Simulation summary

We ran r2SCAN meta-GGA on P<sub>In</sub><sup>0</sup> (site 4 of 6) in In<sub>6</sub>Al<sub>2</sub>P<sub>7</sub>Sb [No. 160] (supercell size: 48 atoms, reference: pure elements) and found that its formation energy E<sub>f</sub> is 1.1 eV. We ran r2SCAN+D3(BJ) on C<sub>S</sub> (6-fold site) in Bi<sub>3</sub>TeS<sub>2</sub> [No. 164] (1-in-12 replacement) and found that its unit-cell parameter a is 4.135 Å, its lattice constant c is 23.39 Å, its mean dopant-site bond length (CN = 6) is 2.750 Å and its relative variation of the volume per atom is -3.695 %.